| Crystal | Space group | Case | Method | Remark | Electronic part of the relative permittivity after widening the bandgap to that of HSE06 | Total (electronic + ionic) dielectric constant with the gap shifted to that of HSE06 |
|---|---|---|---|---|---|---|
| wurtzite BeO | P63mc | - | PBEsol, with the gap widened to HSE06's | - | 2.9 | 7.0 |
| LiNdO2 | P2_1/c | - | PBEsol, with the gap widened to HSE06's | 4f levels left out | 3.9 | 18.9 |
| Cd3In2S6 | Cm | carriers: holes | PBEsol, with the gap widened to HSE06's | - | 5.3 | 8.9 |
| Al2GaInO6 | C2/c | - | PBEsol, with the gap widened to HSE06's | - | 3.3 | 10.2 |
| alpha-gallium(III) nitride | - | carriers: electrons | PBEsol, with the gap widened to HSE06's | - | 5.2 | 9.8 |
| aluminum monoselenide | P6_3/mmc | - | PBEsol, with the gap widened to HSE06's | - | 6.1 | 7.8 |
| magnesium germanium phosphide | I-42d | - | PBEsol, with the gap widened to HSE06's | - | 8.4 | 10.8 |
| LaZnPO | P4/nmm | - | PBEsol, with the gap widened to HSE06's | - | 8.1 | 26.5 |